{"formula": "Pd2BaSb", "sg": "Pmmn, orthorhombic", "xc": "r2SCAN+rVV10", "average QTAIM atomic volume of Ba [Å^3]": 27.8, "average QTAIM atomic volume of Pd [Å^3]": 22.2, "average QTAIM atomic volume of Sb [Å^3]": 28.7}
{"formula": "Sn2BiSb2", "sg": "R-3m", "xc": "r2SCAN+rVV10", "width of the hyperbolic frequency range [eV]": 0.00, "mean ε2 over 800–2500 nm (interband only, no Drude term)": 100}
{"formula": "V4CoIr5", "sg": "P4/mmm", "xc": "DFT-r2SCAN", "volume-normalised absorption cross-section of a small spherical particle in water over 400–700 nm [μm²/μm³]": 8.1, "volume-normalised absorption cross-section of a small spherical particle in water over 700–1350 nm [μm²/μm³]": 4.1}
{"formula": "PtRhRe6", "sg": "P-6m2, hexagonal", "xc": "DFT-r2SCAN", "volume-normalised absorption cross-section of a small spherical particle in water over 400–700 nm [μm²/μm³]": 6.4, "volume-normalised absorption cross-section of a small spherical particle in water over 700–1350 nm [μm²/μm³]": 3.9}
{"formula": "Sn3Rh4CaSr2", "sg": "P-4m2, tetragonal", "xc": "DFT-r2SCAN", "remark": "metallic, and in good metals electrons carry most of the heat", "ratio of bulk to shear moduli (K/G)": 3.09, "longitudinal wave velocity [km/s]": 4.15, "shear sound velocity [km/s]": 1.97, "Debye sound velocity vD [km/s]": 2.22, "TD [K]": 233, "κph,min [W/mK]": 0.56}
{"formula": "Ga3CuNd", "sg": "I4mm, tetragonal", "xc": "DFT-r2SCAN", "R(450 nm) [%]": 58, "R(550 nm) [%]": 59, "R(633 nm) [%]": 60, "R(650 nm) [%]": 58}
{"formula": "SrFeRhSi2", "sg": "I-4m2", "xc": "DFT-r2SCAN", "average QTAIM atomic volume of Sr [Å^3]": 17.2, "average QTAIM atomic volume of Fe [Å^3]": 14.1, "average QTAIM atomic volume of Rh [Å^3]": 20.9, "average QTAIM atomic volume of Si [Å^3]": 18.0}
{"formula": "La5SeS4", "sg": "Immm, orthorhombic", "xc": "r2SCAN+rVV10", "interband part of Im ε(ω) at a photon energy of 3 eV": 2.1, "interband part of Im ε(ω) at a photon energy of 5 eV": 4.3}
{"formula": "InLiKCl3", "sg": "P21/m, monoclinic", "xc": "DFT-HSE06", "calculated minimum direct energy gap [eV]": 4.03, "bandgap calculated with spin–orbit coupling (SOC) [eV]": 3.84}
{"formula": "Zn3Au2La2", "sg": "C2/m, monoclinic", "xc": "DFT-r2SCAN", "V/N [Å^3/atom]": 21.9}
{"formula": "Au4Mg2Ca3", "sg": "C2/m, monoclinic", "xc": "DFT-r2SCAN", "maximum ρλ over the transport axes [×10⁻¹⁶ Ω m²]": 22.4}
{"formula": "Ti2RhIr5", "sg": "Pbam", "xc": "DFT-r2SCAN", "density of electronic states at εF [per eV per atom]": 0.72}